First-principles data

ordered Ga$_{0.25}$Al$_{0.75}$N(100) slab (space group Pmn2$_{1}$), film 6.3 angstroms in thickness by DFT (PBE) -> ionization energy 5.87 eV
ordered NiAs$_{0.5}$Sb$_{0.5}$ (space group P-6m2), neutral Ni vacancy defect, 32-atom host supercell, chemical potentials taken from the elemental phases by DFT (PBEsol) (remark: doubtful: it includes the strain energy of another functional's geometry) -> formation energy 0.67 eV
TiAl$_{4}$(11-20) slab (space group R-3m), film 5.9 angstroms in thickness by DFT (PBEsol) -> work function 3.97 eV
RuCoNiAl(110) slab (space group F-43m), film 8.1 angstroms in thickness by DFT (LDA) -> magnetic moment 0.44 μB per atom